First-principles data

r2SCAN gives tetragonal V₂AuGa (P4/nmm, no. 129) a plasma frequency of 1.77 eV, a rms Fermi velocity of 1.53 ×10⁵ m/s, a resistivity times mean free path of 27.5 ×10⁻¹⁶ Ω m², a lowest plasma frequency of 0.78 eV, a highest plasma frequency of 2.10 eV and a resistivity times mean free path along best axis of 19.5 ×10⁻¹⁶ Ω m².

r2SCAN predicts that rhombohedral K₂Pd₃Tl (R-3m, no. 166) has a plasma frequency of 4.11 eV, a rms Fermi velocity of 7.25 ×10⁵ m/s, a resistivity times mean free path of 22.4 ×10⁻¹⁶ Ω m², a lowest plasma frequency of 3.22 eV, a highest plasma frequency of 5.48 eV and a resistivity times mean free path along best axis of 13.7 ×10⁻¹⁶ Ω m².

r2SCAN predicts that ScZrGe (I4/mmm) has a plasma frequency of 2.83 eV, a rms Fermi velocity of 2.62 ×10⁵ m/s, a resistivity times mean free path of 18.2 ×10⁻¹⁶ Ω m², a lowest plasma frequency of 2.03 eV, a highest plasma frequency of 3.15 eV and a resistivity times mean free path along best axis of 15.4 ×10⁻¹⁶ Ω m².

r2SCAN gives tetragonal LaRu₂SiP (I4mm, no. 107) a plasma frequency of 4.01 eV, a rms Fermi velocity of 4.70 ×10⁵ m/s, a resistivity times mean free path of 16.5 ×10⁻¹⁶ Ω m², a lowest plasma frequency of 3.26 eV, a highest plasma frequency of 5.20 eV and a resistivity times mean free path along best axis of 10.5 ×10⁻¹⁶ Ω m².

r2SCAN predicts that Ti3Ta2C4 (C2/m) has a plasma frequency of 3.19 eV, a rms Fermi velocity of 4.04 ×10⁵ m/s, a resistivity times mean free path of 20.5 ×10⁻¹⁶ Ω m², a lowest plasma frequency of 2.64 eV, a highest plasma frequency of 3.62 eV and a resistivity times mean free path along best axis of 16.1 ×10⁻¹⁶ Ω m².

r2SCAN gives tetragonal Ta₂NiRh (I4/mmm, no. 139) a plasma frequency of 6.17 eV, a rms Fermi velocity of 5.50 ×10⁵ m/s, a resistivity times mean free path of 7.56 ×10⁻¹⁶ Ω m², a lowest plasma frequency of 6.01 eV, a highest plasma frequency of 6.48 eV and a resistivity times mean free path along best axis of 6.86 ×10⁻¹⁶ Ω m².

r2SCAN gives tetragonal Mg₄In₅Ga (P4/mmm, no. 123) a plasma frequency of 7.63 eV, a rms Fermi velocity of 11.7 ×10⁵ m/s, a resistivity times mean free path of 10.6 ×10⁻¹⁶ Ω m², a lowest plasma frequency of 6.40 eV, a highest plasma frequency of 8.17 eV and a resistivity times mean free path along best axis of 9.54 ×10⁻¹⁶ Ω m².

r2SCAN predicts that hexagonal TiPtZn (P-62m, no. 189) has a plasma frequency of 2.89 eV, a rms Fermi velocity of 3.04 ×10⁵ m/s, a resistivity times mean free path of 19.1 ×10⁻¹⁶ Ω m², a lowest plasma frequency of 2.41 eV, a highest plasma frequency of 3.66 eV and a resistivity times mean free path along best axis of 11.7 ×10⁻¹⁶ Ω m².

r2SCAN gives trigonal Ag₃Ga₆Al (P-3m1, no. 164) a plasma frequency of 7.37 eV, a rms Fermi velocity of 11.6 ×10⁵ m/s, a resistivity times mean free path of 11.0 ×10⁻¹⁶ Ω m², a lowest plasma frequency of 5.29 eV, a highest plasma frequency of 8.21 eV and a resistivity times mean free path along best axis of 9.08 ×10⁻¹⁶ Ω m².

r2SCAN predicts that tetragonal ScNi₂RhB (P4/mmm, no. 123) has a plasma frequency of 3.64 eV, a rms Fermi velocity of 3.13 ×10⁵ m/s, a resistivity times mean free path of 12.6 ×10⁻¹⁶ Ω m², a lowest plasma frequency of 3.57 eV, a highest plasma frequency of 3.76 eV and a resistivity times mean free path along best axis of 12.3 ×10⁻¹⁶ Ω m².

r2SCAN gives orthorhombic CaAu₄Si₂ (Cmmm, no. 65) a plasma frequency of 6.05 eV, a rms Fermi velocity of 8.35 ×10⁵ m/s, a resistivity times mean free path of 12.1 ×10⁻¹⁶ Ω m², a lowest plasma frequency of 5.67 eV, a highest plasma frequency of 6.35 eV and a resistivity times mean free path along best axis of 11.6 ×10⁻¹⁶ Ω m².

r2SCAN gives trigonal Rb₃NaZn₂F₉ (P-3m1, no. 164) a plasma frequency of 0.76 eV, a rms Fermi velocity of 1.25 ×10⁵ m/s, a resistivity times mean free path of 114 ×10⁻¹⁶ Ω m², a lowest plasma frequency of 0.41 eV, a highest plasma frequency of 0.88 eV and a resistivity times mean free path along best axis of 86.3 ×10⁻¹⁶ Ω m².